DFT results

- triclinic C₂₀H₁₆Br₂ (P-1, triclinic), (001) plane strained biaxially by +1.6%, remaining dimensions unchanged: r2SCAN+D3(BJ) (remark: doubtful) conduction-band effective mass 1.62 m₀
- monoclinic C₅RuSe₅ (C2/c, monoclinic), at 8 gigapascals: DFT (PBEsol) conduction-band effective mass 0.70 m₀
- Na2NiCl5 (I4mm): DFT (PBEsol) (remark: doubtful: it relaxed to a cell whose proportions differ from the given one's by over 8%) conduction-band effective mass 1.25 m₀
- triclinic CdCu₄S₄Se₄Si₂Zn (P1, triclinic), +1% uniaxial deformation along [010]: DFT (PBEsol) conduction-band effective mass 0.13 m₀
- triclinic C₁₆H₂Br₂F₁₀N₄ (P-1, triclinic), at 4 gigapascals: rVV10 (remark: doubtful) conduction-band effective mass 3.63 m₀
- Mg5ZnS4TeSe (Pm): r2SCAN meta-GGA conduction-band effective mass 0.27 m₀
- triclinic As₃Cl₃S₂Se (P1, triclinic), P1 ordering, 53% unlike pairs: rVV10 conduction-band effective mass 0.42 m₀
- triclinic CH₃N₃O₂S (P-1, triclinic): HSE06+D3 conduction-band effective mass 4.53 m₀
- SrZrO3 (Cmcm), at 5 GPa: r2SCAN meta-GGA conduction-band effective mass 0.62 m₀
- monoclinic Hf₂PtS₂Se₄ (Cm, monoclinic), -2% uniaxial deformation along [001]: HSE06+D3(BJ) conduction-band effective mass 1.23 m₀
- C4H8N10O8 (P-1), +3% biaxial strain in the (001) plane: r2SCAN+D3(BJ) (remark: doubtful) conduction-band effective mass 6.36 m₀
- RaAgSH (P4/nmm): DFT (PBEsol) conduction-band effective mass 0.22 m₀
- trigonal CF₂O₃S₂ (P3₁21, trigonal): rev-vdW-DF2 (remark: doubtful) conduction-band effective mass 3.41 m₀
- monoclinic H₂IK (P2₁/m, monoclinic): DFT-LDA conduction-band effective mass 0.47 m₀
- hexagonal close-packed argon: HSEsol conduction-band effective mass 0.60 m₀; vs observed: Ar (solid, Fm-3m): electron mass = 0.5 m_e (from Wannier series of Xe impurity, impurity exciton spectra)
- monoclinic As₂Be (C2/c, monoclinic), +1.6% (001) biaxial strain: r2SCAN meta-GGA conduction-band effective mass 0.16 m₀
- tetragonal Be₂Cd₃SSe₄ (I-4m2, tetragonal), +3% (001) biaxial strain: OFR2 conduction-band effective mass 0.14 m₀
- monoclinic KLaO₆Ti₂ (C2/m, monoclinic): r2SCAN meta-GGA (remark: doubtful) conduction-band effective mass 1.70 m₀
- triclinic C₇H₆ClNO₂ (P-1, triclinic), at 1.5 gigapascals: DFT-LDA (remark: doubtful) conduction-band effective mass 4.44 m₀
- Al2Ge2O7 (C2/c): DFT (PBEsol) conduction-band effective mass 0.38 m₀
- monoclinic C₁₂H₁₆CdN₂S₈ (C2/m, monoclinic), +1.6% (010) biaxial strain: r2SCAN+D3(BJ) conduction-band effective mass 1.91 m₀
- trigonal Al₂Ca₂Te₅ (P-3m1, trigonal): rev-vdW-DF2 conduction-band effective mass 0.14 m₀
- monoclinic C₅FeS₅ (C2/c, monoclinic): HSE06 hybrid DFT conduction-band effective mass 3.02 m₀
- scheelite lutetium orthoniobate (I4₁/a, tetragonal): HSE06 hybrid DFT (remark: doubtful) conduction-band effective mass 2.14 m₀
- monoclinic C₅H₅FBrN (P2₁/m, monoclinic), at 6 gigapascals: r2SCAN+D4 conduction-band effective mass 1.24 m₀
- monoclinic Ag₃KO₆Rb₂ (C2/m, monoclinic): BLYP+D3 conduction-band effective mass 0.75 m₀
- rhombohedral Ag₃F₇Ge (R3m, rhombohedral): r2SCAN meta-GGA conduction-band effective mass 0.47 m₀
- Ge3PO4F3 (P1): DFT (PBEsol) (remark: doubtful) conduction-band effective mass 1.29 m₀
- triclinic C₃H₆N₁₀O₃ (P1, triclinic), at 8 gigapascals: PBEsol+D3(BJ) (remark: doubtful) conduction-band effective mass 4.55 m₀
- rhombohedral germanium carbide (R3m, rhombohedral): LAK conduction-band effective mass 0.45 m₀
- K2LiAgBr2Cl2 (Pmm2): DFT (PBEsol) conduction-band effective mass 0.38 m₀
- monoclinic Al₂As₃Ga₄P₃ (Pm, monoclinic), +1.2% uniaxial deformation along [100]: DFT-LDA (remark: doubtful) conduction-band effective mass 0.18 m₀